Calculated properties

formula  symmetry  system  theory  remark  lattice thermal conductivity at 200 K [W/(m K)]  lattice thermal conductivity at 400 K [W/(m K)]  lattice thermal conductivity at 600 K [W/(m K)]
3C-SiC  F4̄3m, No. 216  carbon-site lead, neutral, 1e20 defects/cm³  r2SCAN + T-matrix and Boltzmann transport  this method missed its lab check  177  130  101